FrNi(CO$_{3}$)$_{2}$ (R-3, no. 148) by r²SCAN+U → size of the spin moment per nickel atom with spin-orbit interaction included 1.57 μB, net spin magnetic moment including spin–orbit interaction 1.00 μB per formula unit
VTe$_{3}$ (P2$_{1}$/c, no. 14) by r²SCAN+rVV10 → energy above the hull (EAH) 55 meV atom⁻¹, atomization energy per atom 3.47 eV/atom, ρ 6.30 g/cm³, E$_{form}$ (SOC) -0.351 eV/atom
CaNiGeH (P4/nmm, no. 129) by r²SCAN → Bader volume averaged over Ca sites 13.5 Å^3, Bader volume averaged over Ni sites 14.5 Å^3, Bader volume averaged over Ge sites 22.4 Å^3, Bader volume averaged over H sites 10.8 Å^3
Mn$_{3}$Cr$_{4}$CmO$_{12}$ (Im-3, no. 204) by r²SCAN+U → Cm 5f orbital occupancy per atom 7.1, center of gravity of occupied Cm 5f states relative to the valence band edge E$_{v}$ -1.76 eV, oxygen 2p occupation number per atom 5.0, centroid of the occupied O 2p PDOS (E$_{VBM}$ = 0) -3.94 eV
Ca$_{3}$La$_{2}$Pd$_{2}$ (C2/m, no. 12) by r²SCAN → site-projected magnetic moment of La 0.10 μB
Zr$_{3}$PdPtAuZn$_{3}$ (P-6, no. 174) by r²SCAN → ρλ along the worst axis 31.2 ×10⁻¹⁶ Ω m²
HfPd2Au4 (C2/m) by r²SCAN → electronic DOS at the Fermi energy 0.38 per eV per atom
Na$_{2}$EuGe$_{6}$O$_{14}$ (C2, no. 5) by r²SCAN → μ_0M_s 0.28 T, Fermi-level spin polarization 88 %
CaY$_{3}$Rh$_{8}$ (R3m, no. 160) by r²SCAN → yttrium 4d occupation number per atom 2.0, occupied Y 4d band centre relative to E$_{F}$ -2.51 eV, rhodium 4d occupation number per atom 8.3, occupied Rh 4d band centre relative to E$_{F}$ -2.47 eV
La2Pt3AuSi4 (P-4m2) by r²SCAN → unscreened Drude plasma energy 4.82 eV, minimum Drude plasma frequency over polarization directions 3.44 eV, lowest plasmon energy 15.59 eV, absorptance averaged over the solar spectrum in the opaque limit 45 %, VLT (10 nm film) 33 %, energy width ΔE of the hyperbolic window 0.00 eV
C14H14N2O3 (P-1) by r²SCAN+rVV10 shifted to the HSE06 gap → RI (long-wavelength limit) 1.85, high-frequency dielectric constant ε$_{∞}$ 3.42, n at 589 nm 1.95, long-wavelength birefringence 0.577, birefringence Δn at 589 nm 0.756, photon energy at which the direct absorption coefficient reaches 1 μm⁻¹ 3.25 eV
YMgPd (P-62m, no. 189) by r²SCAN → bulk modulus K 76 GPa
NiRhPtSn (F-43m, no. 216) by r²SCAN with spin–orbit coupling → Ni orbital moment for magnetization along the a axis 0.051 μB, Rh orbital moment for magnetization along the a axis 0.009 μB, Pt orbital moment for magnetization along the a axis -0.005 μB
Cs$_{6}$H$_{5}$F (C2/m, no. 12) by r²SCAN+rVV10 → energy offset between the first and second valence bands 0.14 eV
Na$_{3}$BiCd$_{2}$O$_{6}$ (C2/m, no. 12) by r²SCAN with spin–orbit coupling → valence-band spin splitting Δ$_{v}$ 0.00 meV, spin-splitting coefficient α$_{VB}$ 0.00 eV Å, conduction-band spin splitting 0.00 meV, conduction-band spin-splitting coefficient α 0.00 eV Å
Ca$_{2}$MgAu$_{2}$ (P4/mbm, no. 127) by r²SCAN → gold 5d occupation number per atom 9.9, occupied Au 5d band centre relative to E$_{F}$ -4.93 eV